Compound, Case, Functional, Remark, Result
CH2CHCH2-covered Ir(100), 1.19 nm² cell, rev-vdW-DF2, "a forced packing, past saturation", "average formation energy per adsorbate with respect to CH4 and H2 gases, 6.7 adsorbates/nm² 2.65 eV"
CH3C overlayer on RuAl(110) with both Al and Ru exposed, 1.01 nm² cell, r2SCAN+rVV10//rev-vdW-DF2, "not checked against measurements; a forced packing, past saturation; the slab's lower magnetic state isn't used", "average formation energy per adsorbate with respect to CH4 and H2 gases, 11.8 adsorbates/nm² 2.56 eV"
an adlayer of C2H5 on Al-terminated D023-ZrAl3(110), 1.47 nm² cell, optB88-vdW//rev-vdW-DF2, not checked against measurements; the surface itself rearranges, "average formation energy per adsorbate with respect to CH4 and H2 gases, 8.2 adsorbates/nm² 1.33 eV"